Computed values

BaSr2Sc2O6 (space group I4/mmm), neutral Sc-on-Sr antisite, 33-atom cell by DFT-PBEsol (remark: doubtful: the moment doesn't fit the electron count, so bands are partly filled on this k-mesh) → computed widest band gap in the vicinity of the Fermi level 1.743 eV, computed gap between the highest occupied and lowest unoccupied levels 0.000 eV
Al1 Ga1 Sc1 Zn1 (space group Pmmm, #47), neutral Sc on the Al site, pure-element reservoirs, 32-atom supercell by SG4 → formation energy 0.62 eV
As1 Cu1 O2, neutral Cu vacancy defect in a sheet, pure-element reservoirs, 32-atom supercell by TM (remark: doubtful: it includes the strain energy of another functional's geometry) → formation energy 0.04 eV
Cd3 Hg2 Se1 Te4 (space group R3m, #160), As incorporated on the Te sublattice (next to 1 Cd and 3 Hg), sublattice concentration 1/16 by DFT-PBEsol (remark: doubtful) → net spin magnetisation per cell 0.464 μ_B, highest spin magnetic moment among all atomic sites 0.039 μ_B
Au2 Rh1 Zn3 (space group P4/mmm, #123) by DFT-PBEsol → electronic density of states near the Fermi level (within about 0.2 eV) 0.255 states/eV per atom
Al5NAs4 (space group Cm), (010) surface, 3.8 Å film by DFT-PBEsol → E_vac − E_VBM 5.62 eV
α-mercury sulfide, vanadium incorporated on the Hg sublattice, sublattice concentration 1/12 by DFT-r2SCAN → net spin magnetisation per cell 3 μ_B, highest spin magnetic moment among all atomic sites 2.482 μ_B
dititanium carbide (Ti2C) (space group I41/amd, #141), Ta incorporated on the Ti sublattice, sublattice concentration 1/16 by vdW-DF-cx (remark: doubtful: it includes the strain energy of another functional's geometry) → ΔE_sub 0.21 eV
SrLaTi2O6 (space group Pmn21), neutral La-on-Sr antisite, 40-atom cell by PBEsol+DMFT → largest long-lived d-shell local moment in the paramagnetic state 0.258 μ_B, max. instantaneous d moment 1.299 μ_B
Ag2Ga2SSe3 (space group P1) by DFT-r2SCAN → cell volume per atom 23.8 Å3/atom
Ag1 In3 Zr5 (space group P63/mcm, #193), neutral In on the Ag site, pure-element reservoirs, 36-atom supercell by r²SCAN+SOC → formation energy -0.80 eV
Ir4 Re1 (space group I4/m, #87) by DFT-r2SCAN → electronic density of states near the Fermi level (within about 0.4 eV) 0.827 states/eV per atom, shear modulus (VRH average) 237.2 GPa, VRH-averaged elastic modulus E 588.8 GPa, elastic stiffness constant C11 660.1 GPa, elastic stiffness constant C12 219.6 GPa, elastic stiffness constant C13 255.3 GPa
YZrSe3 (space group P-1), neutral Zr vacancy, 30-atom cell by DFT-r2SCAN → electronic density of states near the Fermi level (within about 0.4 eV) 0.267 states/eV per atom
RaHfS3 (space group Amm2), neutral O interstitial, 30-atom cell by DFT-PBEsol → greatest distance moved by any host atom 0.540 Å
Ni2HfSi (space group Pmma), (001) surface, 18.1 Å film by DFT-r2SCAN → γ_surf 2.66 J/m²
Co3 Zn1 (space group P-6m2, #187), Ni incorporated on the Co sublattice (next to 12 Co), 3.7% Ni doping by DFT-r2SCAN → unit-cell edge length a 2.527 Å, unit cell dimension c 8.201 Å, avg. dopant–NN distance (12 neighbors) 2.491 Å, atomic volume change ΔΩ/Ω_0 -0.040 %